First-principles data

When Cu3AgHg2Si2S8 [No. 1] is calculated with HSE06, the ΔE_mix vs. Pmn21 Cu2HgSiS4 and Pmn21 Ag2HgSiS4 is 6.422 meV atom⁻¹.